Computed values

compound, symmetry, case, functional, result
In3AlAs4, #215, "vanadium incorporated on the aluminum sublattice, chemically ordered alloy", r2SCAN+rVV10, "nearest-neighbor V-As distance (charge state +1) 2.43 Å; V displacement from the ideal lattice site, charge state +1 0.01 Å; nearest-neighbor V-As distance (charge state 0) 2.48 Å; V displacement from the ideal lattice site, charge state 0 0.01 Å"
InAl3As4, P-43m, "vanadium (V, which isn't a vacancy) on In's site, an ordered alloy", DD-RSH-CAM, "nearest-neighbor V-As distance (charge state 0) 2.50 Å; V displacement from the ideal lattice site, charge state 0 0.01 Å; nearest-neighbor V-As distance (charge state -1) 2.55 Å; V displacement from the ideal lattice site, charge state -1 0.13 Å"